First-principles data

SevenNet-0 (machine-learned potential) run on MgZn2O3 (P3m1) finished: formation energy from the elements = -1.87 eV/atom
PBEsol run on BAlPSb (Pmm2) finished: near-Fermi-level density of states (DOS, window half-width ≈ 0.2 eV) = 0.302 states/eV per atom, Fermi-surface average of vF = 5.860 10⁵ m/s